Calculated properties

SiO<sub>2</sub>(101) (α-cristobalite, single SiOH: 4.9 nm⁻²), O atom (in C4H10AlO4; bonded to 2 O) of the adsorbed product of the step O-AlMe(OiPr)* + O3 → O-Al(OiPr)(CH2-OOOH)* (earlier: AlMe2(OiPr) monomer binds at O-H and loses Me as CH4), coverage 0.61 × 10¹⁴ cm⁻² by r2SCAN+rVV10 (remark: the product may have lower forms) → minimum bond distance r<sub>min</sub>(O–O) 1.39 Å, longest O–O bond 1.49 Å, height h above the top non-H atom of the adsorbate-free slab 2.4 Å